DFT results

HfZrO4 (P-4m2), under -0.75% of biaxial strain in the (001) plane by LDA → unit-cell edge length a 3.518 Å, unit-cell edge length c 5.109 Å